{"compound": "ZnO", "system": "Li on the Zn site neighboring Na on the Zn site, charge -1, spin 1/2, about C1 symmetry, nucleus: Zn with 4 O at 1.94 to 2.01 Å, 2.01 Å from the atom with the most spin", "method": "HSE06", "remark": "the isotropic part lacks core polarization", "smallest-magnitude principal value of the ⁶⁷Zn hyperfine tensor [MHz]": -13.7, "intermediate-magnitude principal value of the ⁶⁷Zn hyperfine tensor [MHz]": -18.3, "⁶⁷Zn HFC tensor eigenvalue of greatest magnitude [MHz]": -21.0}